1. Ge2 Pd5 Sn1 (space group #140): a learned potential, on a structure that the potential relaxed and DFT didn't volume after relaxation with a machine-learning interatomic potential instead of DFT 15.30 Å³/atom, formation energy from a machine-learning potential on its own relaxed structure without DFT relaxation -0.533 eV atom⁻¹, energy relative to competing phases from a machine-learning potential, on a geometry optimized with the potential but not with DFT 79 meV atom⁻¹